Calculated properties

We ran rev-vdW-DF2 on the band of the symmetric Ir-C stretch of CH bonded to two C and Ir (one mode per cell) at the reacting site after the step O-H* + Ir(MeCp)(chd) → O-Ir(chd)* + MeCpH (chd = 1,3-cyclohexadiene) on α-cristobalite SiO2(101) with 4.9 single silanols per nm² (1.6 nm² cell) (remark: the product may have lower forms) and found that its average length of the bonds undergoing the stretching vibration is 2.118 Å.